First-principles data

Within r2SCAN, a SiO$_{2}$(010) slab (space group Immm, No. 71) (remark: may be polar) is found to have a surface energy of 0.81 J/m2. Experiment gives SiO2 (amorphous) a mean surface energy of 0.259 J/m² (296 K, heat of solution).